| Crystal | Symmetry | Theory | Bulk modulus B$_0$ [GPa] |
|---|---|---|---|
| ZnNi$_5$Pt$_6$ | Immm | PET-OMat-S (machine-learned potential) | 203 |